1. freestanding HfO$_{2}$ membrane with (100) faces and 6 cation layers, derived from the monoclinic P21/c polymorph, 27 Å² surface cell, 2 NH$_{3}$ added to each of the top and bottom faces: one-shot HSE06 on r2SCAN+rVV10 orbitals and geometries (remark: not checked against measurements) surface energy σ (mean of both faces, relative to the crystal and free NH3 at 0 K) 0.63 J m-2, formation energy relative to monoclinic P21/c bulk and gas-phase NH$_{3}$ at 0 K 178.3 meV per cation, adsorption energy per NH$_{3}$ relative to the bare film (negative if favorable) -1.015 eV
2. bare TiN(100) against amorphous SiO$_{2}$ terminated by 4.1 OH per nm², initial uptake of (2,4-dimethylpentadienyl)(ethylcyclopentadienyl)ruthenium after the inhibitor (dimethylamino)trimethylsilane (100 Pa; a full layer wherever it stays), precursor pressure at the surface 10 Pa: transition-state theory on optB88-vdW//r2SCAN+rVV10 (no better than guessing on published processes) (remark: r2SCAN+rVV10 missed its lab check on sticking probabilities; first steps on ideal surfaces, not a film's selectivity; one patch of a glass that a learned potential made; the slab has a lower form; this approach missed its lab check on selectivity; uptake on SiO2 is rough; uptake on TiN(100) may be too high) base-10 logarithm of the TiN(100)-to-SiO$_{2}$ uptake rate ratio at 150 °C 21.7
3. OH-terminated amorphous Al$_{2}$O$_{3}$ (7.2 OH nm⁻²), surface O atom (bonded to H and Al, and to Hf of the adsorbate; donating an H bond to Cl; 0.6 Å below the adsorbate-free surface's top heavy atom) beside intact adsorbed HfCp2Cl2, at a coverage of 0.90/nm²: r2SCAN ΔSCF on r2SCAN+rVV10 geometries (remark: its lab check passed, but had no case like this; one small patch, and a learned potential made the glass; the surface is metastable, as it has a lower form) O 1s XPS peak position on a binding-energy scale zeroed at the adsorbate-free surface's vacuum level and calibrated with one measured line 536.76 eV, XPS chemical shift of O 1s from the substrate component 0.73 eV, initial-state O 1s chemical shift referenced to the substrate signal 0.62 eV, screening component of the substrate-referenced oxygen 1s binding-energy shift 0.11 eV
4. cubic silicon [Fd$\bar{3}$m, #227], shear plane (111), shear direction [$\bar{1}$$\bar{1}$2], remaining stresses zero: r2SCAN (remark: past the first instability in r2SCAN) relative change in shear-plane spacing at 24.5% shear strain 1.3 %, relative change in shear-plane spacing at 26.2% shear strain 1.3 %, relative change in shear-plane spacing at 28% shear strain 1.1 %
5. β-Si$_{3}$N$_{4}$(0001) with 6.0 NH$_{2}$/nm² and 6.0 NH/nm², band of the Si-N stretch of NH2 bonded to Hf and Si (mixed with the motion of the slab's own bonds; one mode per cell) at the reacting site after the step N-H* + Hf(NEtMe)4 → N-Hf(NEtMe)3* + HNEtMe, lateral cell size 1.5 nm²: r2SCAN+rVV10 (remark: the product may have lower forms) mean length of the bonds involved in the stretch 1.757 Å, longitudinal interatomic force constant (Cartesian IFC) of the bond 17.1 eV/Å², relative weight of the specified vibration in the band 59 %
6. gas-phase dissociation Cu(OMe)2 → Cu(OMe) + OCH3: PBE0-D3(BJ)//ωB97X-D3(BJ) (remark: not checked against measurements; the double hybrid and the other functionals disagree) ΔE$_{diss}$(0 K) 2.61 eV
7. dried amorphous SiO$_{2}$ substrate with exposed, strained silicon sites and 1.4 × 10¹⁴ free OH groups per cm², F atom (bonded to Si of the surface; level with the adsorbate-free surface's top heavy atom) of reacted F2 (split into 2 × F (on Si)), at a coverage of 0.69/nm²: PBEsol ΔSCF on r2SCAN+rVV10 geometries (remark: its lab check passed, but had no case like this; one small patch, and a learned potential made the glass; the surface is metastable, as it has a lower form; other products may be lower) F 1s XPS peak position on a binding-energy scale zeroed at the adsorbate-free surface's vacuum level and calibrated with one measured line 692.26 eV
8. gas-phase reaction MoH2Cp2 + Si(OSiH3)3 → MoHCp2 + SiH(OSiH3)3, second reactant: a molecular model of an E′ centre, which is a threefold Si with an unpaired electron; surface modeled: silica: ωB97X-D3(BJ) S(products) − S(reactants) at 298 K and 1 bar -16.9 J/(mol K), vibrational zero-point term in Δ$_{r}$H 1.5 kJ mol⁻¹
9. amorphous Na2Si2O5, reaction Na-O + H2O → Na-OH + H-O of one molecule with one Na-O bond, at one 2.33 Å bond picked as typical, with the attacked Na bonded to 5 O, and the leaving O to 1 Si and 3 Na at angles of 94°, 101° and 113° to the bond, with the molecule beside it, before it reacts: r2SCAN+rVV10 (remark: a learned potential made the glass; other bonds change too) distance of the departing oxygen atom from the attacked sodium atom 2.30 Å, separation between the Na under attack and the incoming molecule's O 2.30 Å, distance d(O–H) between the molecule's O and the H being transferred 0.97 Å, O(leaving)–H(transferred) distance 3.55 Å
10. a-SiCN:H (39 at.% H, Si$_{36}$N$_{22}$C$_{28}$H$_{54}$), reaction Si-C + H2 → Si-H + H-C of one molecule with one Si-C bond, at the bond with the lowest TS energy found: PBE0-D3(BJ) on r2SCAN+rVV10 geometries (remark: barely checked against measurements; the glass is a bond-switching model; probably about 0.2 eV too low, to judge by coupled cluster on molecules) barrier height from the molecule's lowest-energy configuration adjacent to the bond 1.86 eV
11. monoclinic IGZO [P2/m, #10], osmium on the gallium site, cation-ordered structure, total magnetic moment 1 μB for q = +2 and 0 μB for q = +1: HISS + one-dimensional multiphonon theory with HSE06 coupling (remark: the spin is unsure; from an extrapolated curve; such values missed their lab check badly, and real capture can be far faster) hole capture cross section by direct multiphonon emission at 300 K for the defect in charge state +1 1.1e-24 cm²
12. unsupported 5-cation-layer (111) slab cleaved from ferroelectric o-ZrO$_{2}$ (Pca21), c-axis polarization, per 46 Å² cell: 1 extra F⁻ on the positive side, 1 extra H⁺ on the negative side: r2SCAN+rVV10 (remark: not checked against measurements) mean length of the bonds from OH to its 2 coordinating metal ions at the negative polar termination 2.22 Å, ⟨q$_{Bader}$⟩ for OH coordinated by 2 cations on the negative polar face -0.72 e
13. α′-Ag$_{3}$In, single-crystalline, (001) top surface, in-plane current with I ⟂ [100], specularity parameter p = 0 at all surfaces: r2SCAN + a Boltzmann size-effect model (remark: not checked against measurements; its bulk resistivity comes from a calculation that missed its lab check) resistivity at 295 K for a film thickness of 5 nm 12.0 uOhm cm, resistivity at 295 K for a film thickness of 10 nm 9.12 uOhm cm, resistivity at 295 K for a film thickness of 20 nm 7.46 uOhm cm
14. gas-to-solid reaction forming one MoSi$_{2}$(s) from Mo(PF$_{3}$)$_{6}$(g) and 2 SiH$_{4}$(g), with 6 PF$_{3}$(g) and 4 H$_{2}$(g) as by-products: ωB97M-V with measured sublimation enthalpies and rev-vdW-DF2's formation energy of the solid (remark: this method missed its lab check) enthalpy of reaction at 298 K 0.51 eV
15. (110)-stacked superlattice of perovskite-structured SrTiO$_{3}$ and BaZrO$_{3}$, 2 and 2 cation planes in turn, stress-free, space group P2, pseudocubic axes a ≤ b, single domain at 0 K and fixed strain: PBEsol (remark: the same calculation in r2SCAN+rVV10 missed its lab check; the cell is polar, so this may be a frozen ferroelectric's response; omits the quantum motion that keeps real SrTiO3 non-polar) secant permittivity along the layer normal between ±1 MV/cm 66.6, out-of-plane polarisation induced by a field of 1 MV/cm 5.81 μC cm⁻², W$_{st}$ (1 MV/cm, E ⊥ layers) 2.89 J/cm³
16. Ir(111), with a quarter layer of O in fcc hollows (2×2), In atom (bonded to 3 C, and to 3 Ir of the surface) of intact adsorbed InMe3, coverage 0.98 per nm²: r2SCAN ΔSCF on r2SCAN+rVV10 geometries (remark: not checked against measurements; at best metastable, as a reacted form is lower) core-level In 3d5/2 binding-energy shift (relative to In bonded to 3 C in gaseous InMe3, after adding the adsorbate-free surface's work function) -2.25 eV, initial-state part of the In 3d5/2 shift (relative to In bonded to 3 C in gaseous InMe3, after adding the adsorbate-free surface's work function) 0.37 eV, final-state (screening) part of the In 3d5/2 shift (relative to In bonded to 3 C in gaseous InMe3, after adding the adsorbate-free surface's work function) -2.62 eV